Relaxed structures from a DFT study of these cases:
- Ti on Si's site with added H near the interface of Si4O5N2 on Si(001)
- Ti on Si's site near the interface of Si4O5N2 on Si(001)

They can include metastable forms and reference structures, such as a clean host or a free molecule. Learned potentials proposed many of the starting structures, and made any amorphous part.

A periodic cell (H6N22O54Si153Ti, charge -1, net moment 1 μB), relaxed in r2SCAN:
236
Lattice="11.5491 0 0 0 11.5491 0 -0.5436 -0.5228 28.8671" pbc="T T T"
O 10.892 7.288 0.159
O 0.374 11.341 0.293
O 3.28 11.315 0.316
Si 10.279 11.413 0.492
Si 9.282 3.839 0.566
O 5.127 6.013 0.585
Si 4.549 7.524 0.646
Si 4.923 11.24 0.625
Si 2.18 3.552 0.662
Si 5.183 3.274 0.831
Si 9.445 7.442 0.998
Si 2.248 7.576 1.018
Si 1.823 11.342 1.118
Si 9.53 1.778 1.8
O 5.531 8.063 1.829
Si 5.447 5.229 2.037
Si 1.763 5.514 2.03
Si 9.521 9.574 1.952
Si 5.457 1.443 2.133
Si 1.806 1.817 2.235
Si 9.347 5.511 2.221
Si 5.503 9.651 2.287
Si 1.787 9.414 2.378
Si 7.555 1.705 3.256
Si 11.31 1.844 3.408
Si 11.362 5.545 3.432
Si 7.361 5.596 3.413
Si 7.586 9.641 3.386
Si 3.622 5.545 3.507
Si 11.301 9.443 3.511
Si 3.667 1.71 3.631
Si 3.657 9.551 3.74
Si 7.458 3.634 4.72
Si 7.461 7.598 4.703
Si 7.545 -0.079 4.816
Si 11.307 7.486 4.814
Si 11.314 11.434 4.785
Si 3.663 3.67 4.919
Si 11.31 3.684 4.86
Si 3.662 7.498 4.875
Si 3.605 11.433 5.052
Si 9.357 7.519 6.146
Si 1.685 3.66 6.21
Si 5.62 3.654 6.209
Si 9.343 3.681 6.184
Si 1.69 7.516 6.179
Si 5.605 7.541 6.185
Si 1.623 11.42 6.245
Si 5.623 11.41 6.223
Si 9.427 11.427 6.203
Si 1.679 5.595 7.55
Si 5.618 5.605 7.546
Si 1.659 9.459 7.524
Si 9.38 9.464 7.525
Si 1.669 1.771 7.596
Si 5.598 1.754 7.592
Si 9.375 1.766 7.597
Si 9.342 5.62 7.559
Si 5.572 9.465 7.554
Si 3.637 1.752 8.882
Si 11.307 1.772 8.944
Si 3.642 5.577 8.855
Si 11.294 5.612 8.911
Si 3.596 9.477 8.858
Si 7.474 9.471 8.943
Si 11.304 9.473 8.893
Si 7.464 1.704 9.011
Si 7.466 5.643 9.002
Si 3.613 -0.151 10.233
Si 3.658 3.656 10.247
Si 3.582 7.519 10.165
Si 11.307 -0.164 10.289
Si 7.481 3.666 10.293
Si 11.34 3.683 10.289
Si 11.293 7.567 10.25
Si 7.4 7.607 10.369
Si 7.397 11.316 10.424
Si 1.718 -0.176 11.61
Si 1.747 3.642 11.623
Si 9.411 3.635 11.623
Si 5.563 3.655 11.646
Si 1.691 7.536 11.571
Si 9.402 7.613 11.644
Si 5.371 7.695 11.649
Si 9.409 -0.178 11.691
Si 5.382 11.249 11.773
Si 9.461 5.611 12.846
Si 5.477 5.693 12.833
Si 1.737 5.587 12.928
Si 2.108 9.445 12.903
Si 1.756 1.729 13.034
Si 5.536 1.706 13.014
Si 9.442 1.745 13.058
Si 9.571 9.492 13.108
Si 4.677 9.424 13.251
Si 7.477 5.783 14.021
Si -0.213 5.433 14.239
Si 3.657 5.687 14.316
Si 0.108 9.414 14.336
Si -0.163 1.686 14.427
Si 7.477 1.71 14.374
Si 3.678 1.797 14.446
Si 7.662 9.705 14.543
Si 7.355 3.857 15.276
Si -0.047 7.37 15.499
Si 7.598 7.556 15.577
Si 3.822 -0.147 15.749
Si 3.606 3.813 15.732
Ti 5.461 9.311 15.732
Si -0.099 -0.265 15.794
Si -0.237 3.597 15.821
Si 3.717 7.531 15.836
Si 7.688 0.02 16.108
Si 9.106 3.87 16.743
Si 5.642 4.45 16.771
Si 9.556 7.097 16.755
Si 1.732 6.855 16.944
Si 1.85 0.183 16.989
H 1.793 1.682 17.025
Si 5.823 6.809 16.954
Si 1.722 4.366 17.076
Si 5.555 0.133 17.269
N 9.364 5.439 17.398
Si 9.752 -0.022 17.473
O 8.351 2.819 17.832
O 5.333 10.136 18.053
O 1.37 7.826 18.238
O 6.06 3.987 18.335
N 9.83 7.643 18.401
O 10.314 1.139 18.532
N 5.726 1.38 18.514
O 6.351 6.951 18.513
O 9.559 10.259 18.478
O 2.023 3.711 18.568
Si 6.947 2.66 18.65
Si 9.76 6.016 18.932
Si 1.896 -0.042 19.332
Si 9.457 8.947 19.407
O -0.366 5.453 19.468
O 3.45 8.678 19.501
Si 4.459 9.952 19.46
N 3.616 -0.088 19.61
Si 1.842 8.38 19.67
Si 4.589 1.331 19.835
Si 7.203 7.076 19.879
Si 10.925 1.329 20.037
N 1.101 1.49 19.964
Si 1.968 3.044 20.045
N 7.866 8.682 19.992
N 1.239 10.001 20.049
N 8.543 5.935 20.116
O 7.429 2.391 20.169
N 3.526 2.532 20.608
O 1.409 7.114 20.691
O 5.476 9.72 20.691
O 7.602 -0.273 20.805
Si 0.493 5.714 20.824
O 10.43 9.024 20.761
O 10.653 0.001 20.913
O 10.196 2.506 20.898
H 6.21 6.869 20.935
O 1.368 4.304 20.992
Si 7.063 9.763 21.026
Si -0.05 10.2 21.171
Si 7.085 1.209 21.256
N 5.407 1.159 21.396
Si 9.052 5.655 21.722
N 10.784 5.881 22.032
H 2.944 0.513 22.107
Si 3.909 1.615 22.103
O 8.666 4.165 22.221
Si 9.297 2.682 22.258
O 8.05 1.654 22.476
O 8.121 6.696 22.552
O 7.305 9.269 22.568
O 0.575 10.371 22.672
Si 7.232 7.819 23.293
O 5.643 7.427 23.357
O 10.22 2.466 23.561
O 3.95 2.061 23.674
H 1.26 4.726 23.746
Si 10.972 6.166 23.721
O 10.806 7.75 24.076
Si 1.017 10.891 24.166
H 7.071 4.386 24.322
N 0.867 5.462 24.319
O 3.224 8.085 24.333
O 2.521 -0.064 24.383
O 9.653 5.54 24.456
O 0.058 0.552 24.633
Si 4.707 7.508 24.678
Si 3.58 1.046 24.932
Si 10.495 1.674 24.938
N 7.832 7.756 24.902
N 0.879 9.488 25.132
N 7.107 4.953 25.158
Si 8.382 6.091 25.303
Si 10.905 8.76 25.346
O 4.911 0.274 25.435
O 4.598 6.02 25.358
O 9.786 9.919 25.426
Si 2.196 8.501 25.542
O 9.204 0.927 25.578
N 5.374 8.613 25.816
O 10.995 2.784 25.988
Si 1.345 5.551 25.974
Si 7.055 8.832 26.022
N 7.265 10.556 26.016
O 3.018 1.951 26.15
Si 5.729 5.138 26.158
O 1.807 7.08 26.222
Si 8.894 11.024 26.229
O 2.473 4.474 26.406
O 2.961 9.382 26.647
Si 5.927 -0.085 26.664
O 10.875 7.92 26.723
N 5.089 3.669 26.793
N 8.861 6.16 26.931
Si 3.394 3.288 27.026
N -0.004 5.259 27.011
Si 4.451 9.092 27.171
O 6.485 1.293 27.313
Si -0.405 3.619 27.355
O 6.283 6.033 27.405
Si 10.447 6.514 27.423
O 7.448 8.381 27.54
O 9.216 11.024 27.821
Si 6.067 2.75 27.932
Si 7.616 6.794 27.938
N 5.094 10.528 27.886
O 0.714 2.832 28.201
O 4.356 7.872 28.209
O 9.879 3.601 28.326
O 7.422 3.452 28.464
H 1.186 7.296 28.529
N 3.177 2.984 28.737

A periodic cell (H6N22O54Si153Ti, charge -2), relaxed in r2SCAN:
236
Lattice="11.5491 0 0 0 11.5491 0 -0.5436 -0.5228 28.8671" pbc="T T T"
O 10.903 7.283 0.161
O 0.385 11.333 0.289
O 3.288 11.307 0.313
Si 10.289 11.407 0.497
Si 9.293 3.831 0.569
O 5.134 6.006 0.585
Si 4.557 7.518 0.646
Si 4.931 11.236 0.629
Si 2.19 3.546 0.664
Si 5.191 3.268 0.835
Si 9.457 7.437 1.004
Si 2.257 7.569 1.023
Si 1.832 11.335 1.119
Si 9.54 1.771 1.803
O 5.547 8.059 1.82
Si 5.456 5.223 2.039
Si 1.772 5.506 2.034
Si 9.53 9.569 1.957
Si 5.465 1.437 2.135
Si 1.815 1.81 2.235
Si 9.357 5.504 2.225
Si 5.514 9.645 2.288
Si 1.795 9.407 2.382
Si 7.562 1.699 3.26
Si 11.32 1.835 3.411
Si 11.371 5.536 3.438
Si 7.369 5.59 3.417
Si 7.594 9.632 3.39
Si 3.632 5.537 3.511
Si 11.31 9.435 3.516
Si 3.675 1.702 3.635
Si 3.668 9.542 3.741
Si 7.464 3.628 4.727
Si 7.469 7.591 4.711
Si 7.553 -0.088 4.819
Si 11.316 7.478 4.821
Si 11.324 11.425 4.79
Si 3.671 3.662 4.924
Si 11.319 3.673 4.865
Si 3.67 7.489 4.881
Si 3.616 11.423 5.054
Si 1.695 3.649 6.217
Si 5.627 3.647 6.218
Si 9.351 3.67 6.187
Si 1.698 7.507 6.187
Si 5.612 7.532 6.193
Si 9.366 7.509 6.153
Si 1.634 11.409 6.249
Si 5.631 11.401 6.228
Si 9.434 11.416 6.205
Si 1.668 9.45 7.532
Si 9.387 9.456 7.531
Si 5.605 1.743 7.599
Si 1.68 1.758 7.603
Si 9.381 1.755 7.6
Si 1.688 5.585 7.557
Si 5.623 5.597 7.556
Si 9.351 5.608 7.562
Si 5.579 9.458 7.563
Si 3.647 1.736 8.895
Si 11.314 1.756 8.945
Si 3.646 5.57 8.87
Si 11.301 5.601 8.917
Si 3.604 9.468 8.87
Si 11.311 9.465 8.9
Si 7.471 1.695 9.019
Si 7.476 5.634 9.007
Si 7.482 9.463 8.951
Si 3.592 7.511 10.18
Si 3.626 -0.166 10.253
Si 11.316 -0.173 10.302
Si 3.664 3.644 10.255
Si 7.484 3.657 10.301
Si 11.345 3.664 10.284
Si 11.303 7.559 10.256
Si 7.408 7.595 10.373
Si 7.401 11.309 10.433
Si 1.726 -0.192 11.627
Si 1.744 3.622 11.618
Si 9.419 3.624 11.622
Si 1.697 7.531 11.583
Si 9.41 7.605 11.648
Si 9.414 -0.187 11.7
Si 5.567 3.65 11.657
Si 5.387 7.691 11.66
Si 5.396 11.229 11.795
Si 9.468 5.598 12.843
Si 5.482 5.687 12.842
Si 1.734 5.567 12.918
Si 2.12 9.433 12.93
Si 1.764 1.72 13.044
Si 5.538 1.699 13.021
Si 9.438 1.739 13.068
Si 9.566 9.483 13.119
Si 4.726 9.398 13.31
Si 7.49 5.778 14.02
Si -0.21 5.431 14.238
Si 3.639 5.688 14.303
Si 0.106 9.406 14.34
Si -0.162 1.685 14.433
Si 7.471 1.712 14.389
Si 3.687 1.79 14.463
Si 7.653 9.705 14.543
Si 7.352 3.864 15.277
Si -0.038 7.363 15.507
Si 7.571 7.556 15.56
Si 3.831 -0.171 15.741
Si 3.619 3.821 15.729
Si -0.099 -0.27 15.8
Si -0.234 3.6 15.824
Si 3.747 7.55 15.79
Ti 5.499 9.297 15.774
Si 7.688 0.017 16.106
Si 9.105 3.877 16.74
Si 9.541 7.106 16.741
Si 5.647 4.498 16.768
Si 1.77 6.871 16.93
Si 1.862 0.179 16.98
H 1.803 1.678 17.025
Si 5.817 6.874 16.97
Si 1.733 4.38 17.065
Si 5.553 0.115 17.258
N 9.358 5.445 17.398
Si 9.745 -0.017 17.469
O 8.352 2.825 17.832
O 5.341 10.147 18.094
O 1.385 7.831 18.236
O 6.057 3.992 18.326
N 9.824 7.652 18.398
O 10.313 1.142 18.533
N 5.726 1.376 18.51
O 6.351 6.921 18.544
O 9.552 10.271 18.488
Si 6.941 2.664 18.636
O 2.025 3.721 18.564
Si 9.761 6.026 18.925
Si 1.899 -0.037 19.323
Si 9.453 8.952 19.404
O -0.365 5.462 19.468
O 3.455 8.683 19.531
Si 4.462 9.958 19.484
N 3.613 -0.084 19.63
Si 1.845 8.385 19.668
Si 4.592 1.334 19.827
Si 7.208 7.075 19.892
Si 10.928 1.335 20.032
N 1.103 1.497 19.96
Si 1.971 3.051 20.035
N 7.865 8.686 20.003
N 1.238 10.005 20.046
N 8.555 5.943 20.124
O 7.425 2.398 20.162
N 3.528 2.539 20.605
O 1.41 7.12 20.695
O 5.474 9.725 20.725
O 7.603 -0.269 20.813
Si 0.499 5.719 20.817
O 10.427 9.031 20.762
O 10.659 0.011 20.92
O 10.2 2.511 20.898
O 1.373 4.31 20.991
H 6.234 6.875 20.968
Si 7.065 9.767 21.034
Si 7.084 1.217 21.247
Si -0.05 10.205 21.165
N 5.408 1.166 21.396
Si 9.066 5.657 21.723
N 10.796 5.879 22.037
H 2.937 0.526 22.11
Si 3.91 1.622 22.095
O 8.677 4.17 22.231
Si 9.3 2.683 22.255
O 8.048 1.662 22.471
O 8.143 6.694 22.57
O 7.318 9.272 22.579
O 0.576 10.369 22.672
Si 7.247 7.819 23.296
O 5.657 7.423 23.363
O 10.22 2.459 23.561
O 3.956 2.062 23.673
H 1.303 4.759 23.729
Si 10.983 6.162 23.721
O 10.814 7.746 24.08
Si 1.024 10.889 24.161
H 7.083 4.389 24.32
N 0.878 5.46 24.322
O 3.235 8.078 24.335
O 2.528 -0.066 24.383
O 9.671 5.536 24.469
O 0.066 0.548 24.638
Si 4.72 7.504 24.68
Si 3.589 1.045 24.927
Si 10.501 1.671 24.937
N 7.843 7.754 24.909
N 0.889 9.485 25.131
N 7.12 4.95 25.161
Si 8.395 6.091 25.306
Si 10.915 8.757 25.347
O 4.919 0.271 25.433
O 4.61 6.016 25.361
O 9.795 9.916 25.429
Si 2.205 8.498 25.542
O 9.213 0.923 25.582
N 5.383 8.61 25.819
O 11.002 2.781 25.987
Si 1.356 5.548 25.976
Si 7.064 8.829 26.026
N 7.274 10.552 26.018
O 3.03 1.949 26.149
Si 5.742 5.134 26.161
O 1.819 7.077 26.225
Si 8.902 11.02 26.233
O 2.485 4.472 26.407
O 2.97 9.382 26.645
Si 5.933 -0.089 26.664
O 10.886 7.918 26.726
N 5.1 3.666 26.794
N 8.871 6.16 26.934
Si 3.404 3.284 27.028
N 0.005 5.256 27.01
Si 4.459 9.089 27.174
O 6.492 1.289 27.311
Si -0.395 3.615 27.355
O 6.295 6.029 27.409
Si 10.458 6.511 27.426
O 7.455 8.378 27.544
O 9.225 11.017 27.824
Si 6.076 2.745 27.936
Si 7.627 6.791 27.944
N 5.101 10.524 27.886
O 0.726 2.83 28.198
O 4.359 7.864 28.205
O 9.889 3.597 28.326
O 7.434 3.444 28.462
H 1.196 7.289 28.533
N 3.187 2.979 28.737

A periodic cell (H6N22O54Si153Ti, charge -4), relaxed in r2SCAN:
236
Lattice="11.5491 0 0 0 11.5491 0 -0.5436 -0.5228 28.8671" pbc="T T T"
O 10.907 7.293 0.158
O 0.419 11.318 0.222
O 3.299 11.3 0.268
Si 10.328 11.408 0.498
Si 9.287 3.82 0.561
O 5.146 6.012 0.566
Si 4.563 7.52 0.633
Si 4.937 11.244 0.625
Si 2.205 3.555 0.665
Si 5.193 3.271 0.833
Si 9.466 7.445 1.023
Si 2.272 7.578 1.013
Si 1.848 11.336 1.087
Si 9.556 1.767 1.779
O 5.57 8.078 1.779
Si 5.471 5.223 2.023
Si 1.786 5.513 2.009
Si 9.552 9.586 1.957
Si 5.484 1.435 2.113
Si 1.83 1.812 2.199
Si 9.373 5.493 2.212
Si 5.542 9.657 2.272
Si 1.821 9.421 2.37
Si 7.578 1.714 3.214
Si 11.348 1.832 3.372
Si 7.382 5.603 3.394
Si 11.396 5.556 3.403
Si 7.617 9.639 3.38
Si 3.646 5.553 3.483
Si 11.34 9.445 3.51
Si 3.689 1.713 3.599
Si 3.696 9.554 3.727
Si 7.471 3.633 4.697
Si 7.501 7.596 4.706
Si 7.581 -0.065 4.796
Si 11.371 3.685 4.816
Si 11.348 7.484 4.812
Si 11.36 11.44 4.779
Si 3.685 3.674 4.89
Si 3.691 7.502 4.874
Si 3.646 11.441 5.038
Si 9.399 3.689 6.099
Si 9.402 7.52 6.138
Si 1.729 3.673 6.21
Si 5.631 3.671 6.194
Si 1.726 7.526 6.188
Si 5.638 7.547 6.181
Si 1.67 11.422 6.247
Si 5.66 11.421 6.213
Si 9.468 11.432 6.18
Si 9.445 1.807 7.525
Si 5.627 5.611 7.538
Si 9.413 5.591 7.494
Si 1.708 9.464 7.533
Si 5.612 9.477 7.542
Si 9.434 9.471 7.494
Si 1.721 1.779 7.598
Si 5.619 1.771 7.578
Si 1.729 5.608 7.559
Si 3.676 1.749 8.914
Si 7.545 1.776 8.912
Si 11.34 1.783 8.923
Si 3.677 5.628 8.906
Si 7.535 5.616 8.91
Si 11.323 5.602 8.884
Si 3.647 9.486 8.869
Si 7.535 9.487 8.897
Si 11.342 9.477 8.886
Si 11.334 7.549 10.217
Si 3.64 7.581 10.244
Si 7.526 7.557 10.243
Si 3.659 -0.172 10.278
Si 7.532 -0.139 10.279
Si 11.354 -0.149 10.272
Si -0.175 3.689 10.282
Si 3.676 3.677 10.26
Si 7.51 3.689 10.268
Si 1.732 -0.17 11.642
Si 5.593 -0.145 11.626
Si 9.433 3.642 11.608
Si 1.764 3.657 11.643
Si 5.587 3.711 11.638
Si 1.686 7.547 11.589
Si 9.446 7.6 11.615
Si 5.587 7.661 11.565
Si 9.451 -0.173 11.669
Si 9.468 5.611 12.847
Si 5.515 5.731 12.866
Si 9.442 1.744 13.04
Si 5.558 1.766 13.006
Si 1.746 5.604 12.956
Si 1.747 9.448 12.973
Si 5.679 9.528 13.032
Si 1.751 1.736 13.054
Si 9.445 9.48 13.095
Si 7.501 5.773 14.059
Si -0.217 5.429 14.253
Si 3.662 5.792 14.342
Si -0.186 1.68 14.431
Si 7.482 1.718 14.37
Si 3.677 1.861 14.441
Si -0.134 9.392 14.377
Ti 3.701 9.406 14.517
Si 7.545 9.62 14.515
Si 7.334 3.84 15.296
Si -0.104 7.35 15.539
Si 7.498 7.546 15.608
Si 3.595 3.868 15.722
Si -0.166 -0.27 15.804
Si -0.265 3.582 15.828
Si 3.758 -0.005 15.855
Si 7.623 -0.019 16.047
Si 3.721 7.465 16.078
Si 9.076 3.85 16.755
Si 5.632 4.418 16.804
Si 9.484 7.085 16.759
Si 1.749 0.222 17.033
Si 5.78 6.749 16.991
Si 1.664 6.815 16.992
H 1.555 1.706 17.117
Si 1.675 4.347 17.076
Si 5.576 0.004 17.32
N 9.3 5.423 17.423
Si 9.691 -0.042 17.46
O 8.329 2.781 17.845
O 5.383 10.146 18.245
O 1.312 7.799 18.296
O 6.038 3.945 18.379
N 9.769 7.632 18.423
N 5.697 1.342 18.512
O 9.481 10.247 18.488
O 10.258 1.107 18.551
O 1.99 3.683 18.574
O 6.307 6.926 18.555
Si 6.921 2.613 18.65
Si 9.716 6.007 18.943
Si 1.85 -0.049 19.357
Si 9.393 8.936 19.418
O 11.145 5.45 19.484
O 3.411 8.673 19.575
Si 4.432 9.946 19.556
N 3.564 -0.101 19.663
Si 1.803 8.37 19.707
Si 4.558 1.315 19.824
Si 7.163 7.049 19.907
Si 10.875 1.317 20.044
N 1.051 1.485 20.005
Si 1.93 3.03 20.049
N 7.81 8.661 20.033
N 8.511 5.915 20.142
N 1.191 9.991 20.075
O 7.414 2.349 20.174
N 3.494 2.525 20.606
O 1.375 7.104 20.741
O 7.557 -0.302 20.836
Si 0.462 5.703 20.833
O 10.373 9.022 20.776
O 5.41 9.691 20.831
O 10.602 -0.003 20.938
O 10.149 2.498 20.906
O 1.34 4.296 21.001
H 6.189 6.831 20.979
Si 7.015 9.738 21.073
Si -0.102 10.194 21.182
Si 7.049 1.186 21.264
N 5.373 1.152 21.396
Si 9.03 5.634 21.738
N 10.759 5.854 22.046
H 2.898 0.521 22.117
Si 3.876 1.61 22.094
Si 9.259 2.662 22.27
O 8.633 4.149 22.251
O 8.009 1.638 22.491
O 8.12 6.682 22.58
O 7.317 9.262 22.614
O 0.534 10.367 22.683
Si 7.237 7.806 23.319
O 5.649 7.411 23.365
O 10.194 2.441 23.564
O 3.935 2.056 23.666
H 1.266 4.733 23.734
Si 10.964 6.154 23.727
O 10.801 7.742 24.066
Si 1.009 10.885 24.166
H 7.09 4.375 24.329
N 0.867 5.459 24.314
O 3.229 8.073 24.325
O 2.518 -0.077 24.376
O 9.656 5.529 24.477
O 0.064 0.552 24.642
Si 4.713 7.501 24.684
Si 3.581 1.036 24.925
Si 10.494 1.669 24.948
N 7.838 7.745 24.922
N 0.88 9.475 25.123
N 7.113 4.95 25.159
Si 8.386 6.083 25.326
Si 10.905 8.751 25.34
O 4.917 0.262 25.411
O 4.605 6.015 25.362
O 9.793 9.916 25.413
Si 2.201 8.494 25.534
O 9.212 0.918 25.593
N 5.378 8.615 25.808
O 11.009 2.789 25.974
Si 1.351 5.542 25.972
Si 7.057 8.826 26.034
N 7.274 10.547 26.009
O 3.023 1.942 26.137
Si 5.737 5.131 26.165
O 1.816 7.072 26.21
Si 8.902 11.01 26.241
O 2.484 4.463 26.375
O 2.968 9.388 26.623
Si 5.931 -0.091 26.654
O 10.879 7.908 26.711
N 5.098 3.661 26.775
N 8.869 6.157 26.945
Si 3.405 3.281 27.02
N 0.003 5.255 27.003
Si 4.453 9.094 27.168
O 6.491 1.292 27.278
Si -0.39 3.612 27.358
O 6.3 6.035 27.398
Si 10.457 6.508 27.432
O 7.449 8.377 27.547
O 9.233 10.992 27.821
Si 6.075 2.741 27.933
N 5.103 10.524 27.868
Si 7.627 6.792 27.964
O 0.749 2.841 28.178
O 4.348 7.854 28.172
O 9.883 3.583 28.303
O 7.445 3.444 28.415
H 1.207 7.317 28.526
N 3.197 2.982 28.714

A periodic cell (H6N22O54Si153Ti, charge -4), relaxed in r2SCAN:
236
Lattice="11.5491 0 0 0 11.5491 0 -0.5436 -0.5228 28.8671" pbc="T T T"
O 10.904 7.295 0.158
O 0.416 11.329 0.243
O 3.297 11.313 0.287
Si 10.323 11.416 0.507
Si 9.289 3.826 0.565
O 5.139 6.021 0.579
Si 4.561 7.531 0.644
Si 4.937 11.252 0.635
Si 2.195 3.56 0.663
Si 5.184 3.277 0.836
Si 9.464 7.452 1.023
Si 2.268 7.589 1.022
Si 1.846 11.346 1.105
Si 9.556 1.776 1.799
O 5.568 8.086 1.792
Si 5.465 5.228 2.033
Si 1.783 5.521 2.017
Si 9.549 9.591 1.966
Si 5.48 1.448 2.13
Si 1.829 1.824 2.217
Si 9.373 5.501 2.217
Si 5.541 9.666 2.283
Si 1.818 9.428 2.385
Si 7.577 1.728 3.242
Si 11.348 1.847 3.399
Si 7.382 5.606 3.406
Si 11.393 5.563 3.418
Si 7.616 9.648 3.393
Si 3.641 5.561 3.497
Si 11.336 9.454 3.524
Si 3.688 1.726 3.622
Si 3.696 9.562 3.74
Si 7.472 3.652 4.732
Si 7.496 7.602 4.717
Si 7.582 -0.058 4.817
Si 11.375 3.702 4.845
Si 11.343 7.492 4.828
Si 11.363 11.448 4.799
Si 3.685 3.69 4.913
Si 3.688 7.509 4.887
Si 3.646 11.448 5.053
Si 9.407 3.716 6.14
Si 9.47 -0.103 6.204
Si 1.735 3.687 6.242
Si 5.627 3.691 6.223
Si 1.723 7.532 6.201
Si 9.394 7.529 6.155
Si 5.636 7.557 6.195
Si 5.658 11.432 6.233
Si 1.673 11.43 6.267
Si 9.42 5.622 7.546
Si 1.708 9.468 7.548
Si 9.426 9.477 7.51
Si 1.734 1.783 7.624
Si 5.615 1.783 7.598
Si 9.451 1.823 7.554
Si 1.738 5.626 7.592
Si 5.629 5.632 7.568
Si 5.603 9.486 7.558
Si 7.537 1.804 8.931
Si 11.355 1.816 8.949
Si 3.686 5.646 8.946
Si 11.347 5.631 8.943
Si 3.638 9.483 8.894
Si 7.523 9.492 8.919
Si 11.34 9.476 8.899
Si 3.684 1.754 8.953
Si 7.53 5.644 8.956
Si 7.541 -0.123 10.291
Si 11.296 -0.134 10.269
Si -0.148 3.706 10.335
Si 3.691 3.688 10.286
Si 7.514 3.705 10.302
Si -0.181 7.587 10.283
Si 3.653 7.599 10.294
Si 7.51 7.588 10.302
Si 3.636 11.36 10.287
Si 1.641 -0.169 11.601
Si 9.443 3.647 11.636
Si 9.452 7.61 11.637
Si 5.579 7.725 11.648
Si 5.646 -0.17 11.653
Si 9.432 -0.164 11.713
Si 1.803 3.667 11.697
Si 5.588 3.721 11.671
Si 1.726 7.629 11.671
Si 9.474 5.619 12.863
Si 5.499 5.752 12.89
Si 1.781 5.644 12.99
Si 1.772 1.728 13.1
Si 5.602 1.802 13.074
Si 9.464 1.757 13.076
Si 1.893 9.505 13.128
Si 9.44 9.477 13.111
Si 5.513 9.531 13.195
Ti 3.653 11.274 13.15
Si 7.501 5.783 14.064
Si -0.205 5.443 14.258
Si 7.512 1.717 14.416
Si 3.679 5.872 14.408
Si -0.115 9.399 14.377
Si -0.163 1.68 14.466
Si 7.512 9.604 14.506
Si 3.781 1.847 14.593
Si 7.321 3.854 15.297
Si -0.089 7.359 15.551
Si 7.497 7.542 15.632
Si 3.579 3.907 15.729
Si 3.771 11.207 15.698
Si -0.156 -0.278 15.822
Si -0.262 3.598 15.838
Si 3.73 7.759 15.94
Si 7.623 -0.045 16.058
Si 9.067 3.855 16.741
Si 5.612 4.451 16.799
Si 9.494 7.08 16.76
Si 1.764 6.877 16.93
Si 1.832 0.112 16.968
H 1.784 1.615 17.032
Si 5.692 6.798 16.961
Si 1.676 4.396 17.074
Si 5.539 -0.057 17.253
N 9.297 5.42 17.421
Si 9.686 -0.061 17.456
O 8.306 2.764 17.799
O 1.341 7.793 18.269
O 5.389 10.128 18.252
N 5.643 1.328 18.431
O 6.027 3.944 18.361
N 9.777 7.625 18.426
O 10.229 1.102 18.539
O 6.273 6.941 18.527
O 9.478 10.236 18.491
Si 6.888 2.588 18.59
O 1.978 3.703 18.562
Si 9.707 6 18.941
Si 1.843 -0.073 19.309
Si 9.387 8.925 19.42
O 11.127 5.426 19.483
N 3.551 -0.118 19.644
O 3.411 8.657 19.594
Si 4.427 9.932 19.554
Si 1.802 8.357 19.689
Si 4.539 1.302 19.776
N 1.043 1.474 19.949
Si 7.135 7.043 19.876
Si 10.869 1.309 20.021
Si 1.918 3.022 20.022
N 7.799 8.646 20.023
O 7.396 2.307 20.108
N 8.491 5.912 20.131
N 1.179 9.977 20.052
N 3.48 2.511 20.577
O 1.359 7.091 20.721
O 7.557 -0.32 20.821
Si 0.452 5.689 20.823
O 10.36 9.021 20.783
O 5.402 9.685 20.835
O 10.606 -0.004 20.929
O 10.148 2.491 20.891
O 1.327 4.279 20.994
H 6.172 6.819 20.958
Si 7.007 9.725 21.063
Si 7.04 1.171 21.222
Si -0.104 10.188 21.168
N 5.364 1.141 21.35
Si 9.016 5.631 21.724
N 10.747 5.852 22.04
H 2.891 0.508 22.098
Si 3.872 1.595 22.058
Si 9.249 2.655 22.248
O 8.626 4.143 22.236
O 7.992 1.639 22.451
O 8.107 6.667 22.584
O 7.315 9.255 22.607
O 0.536 10.363 22.672
Si 7.231 7.802 23.314
O 5.641 7.411 23.37
O 3.943 2.039 23.637
O 10.171 2.43 23.554
H 1.284 4.765 23.717
Si 10.953 6.154 23.719
O 10.788 7.743 24.066
Si 1.006 10.883 24.153
H 7.077 4.382 24.332
N 0.857 5.462 24.312
O 3.224 8.077 24.332
O 2.514 -0.076 24.372
O 9.652 5.529 24.481
O 0.057 0.549 24.631
Si 4.708 7.506 24.689
Si 3.582 1.038 24.906
Si 10.487 1.666 24.937
N 7.83 7.746 24.921
N 0.875 9.476 25.119
N 7.107 4.951 25.167
Si 8.381 6.086 25.324
Si 10.9 8.751 25.337
O 4.913 0.265 25.412
O 4.6 6.022 25.373
O 9.787 9.915 25.424
Si 2.194 8.496 25.538
O 9.21 0.918 25.598
N 5.372 8.621 25.814
O 11.006 2.788 25.965
Si 1.343 5.545 25.968
Si 7.053 8.83 26.033
N 7.27 10.552 26.017
O 3.027 1.952 26.119
Si 5.733 5.138 26.172
O 1.811 7.074 26.215
Si 8.899 11.013 26.248
O 2.476 4.466 26.379
O 2.958 9.388 26.633
Si 5.926 -0.086 26.655
O 10.877 7.909 26.711
N 5.094 3.667 26.784
N 8.863 6.16 26.946
Si 3.4 3.283 27.015
N -0.004 5.255 27.002
Si 4.446 9.101 27.173
O 6.485 1.298 27.284
Si -0.398 3.61 27.349
O 6.295 6.038 27.409
Si 10.452 6.509 27.43
O 7.445 8.381 27.548
O 9.23 11.001 27.831
Si 6.069 2.746 27.939
N 5.095 10.534 27.874
Si 7.624 6.797 27.964
O 0.736 2.841 28.181
O 4.348 7.865 28.185
O 9.874 3.576 28.295
O 7.435 3.445 28.439
H 1.203 7.327 28.535
N 3.188 2.983 28.715
